First-principles data

Si(100)-(2×1), with one H on each dimer atom, etch step (*Si)Si(OH)3 + H2O(g) → *SiH + Si(OH)4(g) (H2O breaking the last Si-Si back bond; once the site has reacted with 2 H2O), 1.18 nm² cell
functional: transition-state theory on rev-vdW-DF2//r²SCAN+rVV10
remark: r2SCAN+rVV10 missed its lab check on barriers; a higher saddle may lie on the way
log10(rate/s⁻¹) per free site, from the gas at 1 Torr and 25 °C: -16.0
log10(rate/s⁻¹) per free site, from the gas at 1 Torr and 250 °C: -8.3
log10(rate/s⁻¹) per free site, from the gas at 1 Torr and 600 °C: -4.2
log10 k (k in s⁻¹) at 25 °C, starting from the adsorbed state: -11.7
log10 k (k in s⁻¹) at 250 °C, starting from the adsorbed state: -1.6
log10 k (k in s⁻¹) at 600 °C, starting from the adsorbed state: 3.7

low-cristobalite SiO2(101) with 4.9 single silanol groups per square nanometre, reaction O-Mo(NtBu)2(NMe2)* + H2O → O-Mo(NtBu)(NHtBu)(NMe2)(OH)* (addition across a double bond; following O-H* + Mo(NtBu)2(NMe2)2 → O-Mo(NtBu)2(NMe2)* + HNMe2; the grafted Mo is bonded to one O of the surface), 1.63 nm² surface cell
functional: transition-state theory on HSE06-D3(BJ)//r²SCAN+rVV10
remark: not checked against measurements
log10(rate/s⁻¹) per free site from the gas at 1 Torr, 100 °C: -10.6
log10(rate/s⁻¹) per free site from the gas at 1 Torr, 200 °C: -7.9
log10(rate/s⁻¹) per free site from the gas at 1 Torr, 300 °C: -6.1
log10(rate/s⁻¹) per free site from the gas at 1 Torr, 400 °C: -4.9
log10 k (s⁻¹) for barrier crossing from the adsorbed state, 100 °C: -3.0